Calculated properties

r²SCAN+rVV10 with HSE06 band edges gives a Zr(Cd) center in CdTe (in the growth that favours it most, with chemical potentials relative to the elements of -1.17 eV for Zr and 0 eV for Cd) (remark: not checked against measurements) a defect formation energy at the valence band maximum (q = +2) of -0.34 eV, a defect formation energy at the valence band maximum (q = +1) of 0.55 eV, a defect formation energy at the valence band maximum (q = 0) of 2.02 eV and a formation energy for E_F in the middle of the band gap of 1.24 eV. ωB97M-V//r²SCAN+rVV10 with a CCSD(T) cluster correction gives the reaction Si2H6(g) + H* → Si2H5* + H2(g) (exchange with a surface group; the molecule's Si atom gives one of its own H atoms to the leaving group, and takes the surface's) at a surface Ge atom on Ge(110)-H surface (1.36 nm² cell) (remark: not checked against measurements) an adsorption energy before reaction, E(adsorbed) − E(separated) of -0.28 eV, a reaction energy with both reactants and products at infinite separation of -0.41 eV, an E_rxn with the gaseous product still adsorbed, relative to the separated reactants of -0.44 eV and a product desorption energy of 0.03 eV. transition-state theory with Eckart tunneling on PW6B95-D3(BJ)//ωB97X-D3(BJ) predicts that the gas-phase protolysis AlH(CH3CH(CH3)O)(CH3) + H2 → AlH2(CH3CH(CH3)O) + CH4 (remark: the same calculation in ωB97M-V missed its lab check on rates) has a log₁₀ of the second-order rate constant (cm³ molecule⁻¹ s⁻¹) in the infinite-pressure limit at 100 °C of -29.6, a log₁₀ of the second-order rate constant (cm³ molecule⁻¹ s⁻¹) in the infinite-pressure limit at 200 °C of -26.0, a log₁₀ of the second-order rate constant (cm³ molecule⁻¹ s⁻¹) in the infinite-pressure limit at 300 °C of -23.5 and a log₁₀ of the second-order rate constant (cm³ molecule⁻¹ s⁻¹) in the infinite-pressure limit at 400 °C of -21.8. harmonic transition-state theory on optB88-vdW//rev-vdW-DF2 predicts that the reaction MoO2I2* + Al* → MoO2I* + AlI* on Mo(111) (remark: the same calculation in rev-vdW-DF2 missed its lab check on barriers; a pose with a barely broken bond is lower; the barrier may be far too high, as the path may not begin at the reactant's lowest pose) has a lg(k_rev/s⁻¹) at 300 °C, site-normalised, unit coverages of 7.9. DFT-r2SCAN predicts that Al on Zr's site in HfZrO4 (space group Pc) (net spin 2 μB at charge +1 and 1 μB at charge 0) (remark: the same atoms are lower as another defect; one charge would lose its carrier to a band; such energies were too low in their lab check) has a vertical PL energy, conduction band electron captured by the defect at q = +1 of 3.60 eV. r²SCAN molecular dynamics gives the recoil ejection of H from the surface of hydrogen-terminated Si0.5Ge0.5 (100)-(2×1) with singly capped dimer atoms, modified by adding 2.4 × 10¹⁴ cm⁻² of HF (kick along the outward normal to the H atom, which has 1 H-Ge bond to the surface and lies 1.66 Å below the highest atom, 1.22 nm² cell at 0 K, one trajectory after a recoil of 3.349 eV) a displacement of H along the outward surface normal after 2.25 fs of 0.53 Å, a displacement of H along the outward surface normal after 5.24 fs of 1.05 Å, a displacement of H along the outward surface normal after 9.71 fs of 1.56 Å, a displacement of H along the outward surface normal after 16.05 fs of 2.05 Å and a displacement of H along the outward surface normal after 24.2 fs of 2.51 Å. optB88-vdW//rev-vdW-DF2 gives Ir(acac)3 on Ir(100) (acac: acetylacetonate) (remark: the same calculation in rev-vdW-DF2 missed its lab check on binding energies) a harmonic Gibbs free energy of adsorption at 10 Pa and 200 °C of -1.37 eV, a harmonic Gibbs free energy of adsorption at 10 Pa and 300 °C of -0.99 eV and a harmonic Gibbs free energy of adsorption at 10 Pa and 400 °C of -0.61 eV. DFT-r2SCAN gives a Zn atom (bonded to 4 O at 1.89 to 2.05 Å) in amorphous 1:3:6 indium-gallium-zinc oxide (defect-free, quenched sample 8) (remark: such values missed their lab check; a learned potential made the glass; the sign means little, as η is near 1) a C_Q (e²qQ/h) of ⁶⁷Zn of -18.4 MHz and a quadrupolar asymmetry parameter η_Q of 0.91. HSE06 ΔSCF on r²SCAN+rVV10 geometries predicts that a C atom (in C2H3O2; bonded to 2 O and C) of reacted acetic acid (split into C2H3O2 (on Al) and H (on O)) on bare amorphous Al2O3 substrate (coverage 0.90 per nm²) (remark: one small patch, and a learned potential made the glass; other products may be lower; less sure, as electrons probably drifted into a level that the hole pulls down) has a C 1s binding energy (referenced to the vacuum level of the adsorbate-free surface, calibrated to one measured line) of 294.82 eV. PBE0-D3(BJ)/SMD//B3LYP-D4 gives Sn–O bond cleavage by HCl in the tin silicate cluster model SnF3-OSi(OH)3 in aqueous solution (3 further explicit waters, etchant at 1 mol/L, its parts already together, a path on which the metal first binds the new group) (remark: this method missed its lab check; includes the metal's uptake of water; the metal may hold too few waters; forms with a further bridge, which can be much lower, were left out) a Gibbs free energy change from the separated reactants to the product complex at 25 °C of -124.8 kJ mol⁻¹. a mean-field microkinetic model on r²SCAN+rVV10//rev-vdW-DF2 (worse than guessing on published processes) gives Cu growth on Cu(111) by thermal ALD from Cu(P(CH3)3)(acetylacetonate) and then (CH3)2NNH2 (doses: 10 Pa for 2 s then 100 Pa for 10 s, with 5 s purges, acac: acetylacetonate) (remark: this model missed its lab check; the model has no sink for the precursor's carbon, so any that stays limits growth; saturation is unsure, as dense layers rebuild the surface; no growth of Cu, with solid C favoured; that may be false, as this functional puts deposition too far uphill; a gap in growth may be false, as a full layer can jam in the model) a net growth per cycle (GPC) of Cu at 300 °C of 0.00 atoms/nm². r²SCAN+rVV10 gives t-HfO2 (space group P42/nmc) co-doped with 6.25% Y and 3.12% Ce on cation sites plus 1.56% compensating V_O per O site (stress-free, one quasi-random Hf29Y2CeO63 cell) (remark: this method missed its lab check; the tetragonal cell is distorted, and is tetragonal only on average; linear only in small fields) an average clamped static dielectric constant of 38.1, a lowest eigenvalue of the clamped static dielectric tensor of 21.3, an ε_2^S (static, ε_1^S ≤ ε_2^S ≤ ε_3^S, principal values) of 39.7 and an ε_max^S (static, largest principal value) of 53.4. ωB97M-V/C-PCM//B3LYP-D4 predicts that Si-Ge bond oxidation by H2O2 + F⁻ (aqueous, SiGe cluster model Si(GeH3)3-GeH3) (3 further explicit waters, etchant at 1 mol/L, its parts already together, multistep oxidation) (remark: this method missed its lab check) has a complexation free energy at 25 °C (reactant complex minus separated reactants) of 36.4 kJ mol⁻¹, a free energy of TS1 with respect to the isolated reactants at 25 °C (Si–O formation with 2 H transfers) of 78.8 kJ mol⁻¹, a ΔG(INT) vs. separated reactants (adduct, 25 °C) of 67.5 kJ mol⁻¹, a free energy of the second transition state (formation of the Ge-O bond, cleavage of the Si-Ge and O-O bonds and hydrogen transfer) with respect to the isolated reactants at 25 °C of 103.3 kJ mol⁻¹ and a Gibbs free energy change from the separated reactants to the product complex at 25 °C of -368.0 kJ mol⁻¹. r²SCAN with a full core hole gives an O atom (of a hydroxyl; neighbours Ga at 1.98 Å (which has 5 O), In at 2.16 Å (6 O), In at 2.51 Å (7 O); H at 1.002 Å; 1.0 Å from the defect) at interstitial H (charge +1; as a hydroxyl; nearest metals Ga at 2.3 Å, Ga at 2.4 Å, In at 2.5 Å, Ga at 3.0 Å and In at 3.0 Å) in amorphous In-Ga oxide (In:Ga = 1:2) (1 eV broadening, energy scale calibrated to ZnO's measured peak) (remark: such values missed their lab check; a learned potential made the glass) an oxygen K-edge XAS onset (0.25 Mb cross-section threshold) of 533.53 eV, an O K-edge XAS centroid (528–548 eV) of 539.66 eV and an O K-edge absorption peak energy (single peak) of 538.6 eV. DFT-r2SCAN gives a Zn atom (bonded to 3 O and 1 H; to 4 O without the defect; 1.69 Å from the defect) at interstitial H (charge -1; as H on metal; nearest metals Ga at 1.7 Å, Zn at 1.7 Å, Ga at 2.4 Å, In at 2.9 Å and In at 2.9 Å) in amorphous 3:2:1 indium-gallium-zinc oxide (remark: not checked against measurements; a learned potential made the glass; usually not the lowest form at this charge; without the cell's charged background, about 0.2 eV higher per unit of positive charge; with the core hole its sign may differ) an initial-state Zn 1s core-level shift (CLS) from the mean Zn binding energy in the defect-free film of 0.38 eV and a defect-induced initial-state shift in the Zn 1s binding energy of the same atom of 0.18 eV. DFT-HSE06 gives a Ge monovacancy in the vicinity of the Si0.75Ge0.25(001)/SiO2 interface with Si0.75Ge0.25 epitaxially strained to Si (6.1 Å into the Si0.75Ge0.25 from interface 2, at a site bonded to 1 Ge + 3 Si, Fermi level at the VBM of Si0.75Ge0.25, against Ge) (remark: one site in one model; a nearby site is lower; a lower state of another sort isn't counted; not checked against measurements) a ΔH_f (q = +1) of 3.86 eV and a ΔH_f (q = 0) of 3.85 eV.